formula; space group; system; theory; remark; result
Ru3Ta; Pm-3m; keeping the VRu3 lattice; HSE06 hybrid DFT; -; bulk modulus B0 445 GPa
Al2Co3Cu; P3m1; 4.5 GPa; optB86b-vdW; doubtful; magnetization M 0.3 μ_B/atom
CdGeLi2Se2Te2; Fmm2; -; SG4; doubtful; hole effective mass mh* harmonically averaged over directions 0.712 mₑ
AuCu2Ni3; P6/mmm; -; GGA-PBEsol; -; calculated bandgap energy 0.0 eV